DFT results

We ran G0W0 from r²SCAN on Li₂CaO₂ (space group No. 164) (gap: G0W0, wavelength: 193, thickness: 500) and found that its theoretical G0W0 band gap to which the spectrum is shifted is 7.72 eV. We ran G0W0 from r²SCAN on Na₃Al₂(PO₄)₃ (space group No. 15) (gap: G0W0, wavelength: 193, thickness: 500) and found that its theoretical G0W0 band gap to which the spectrum is shifted is 8.94 eV.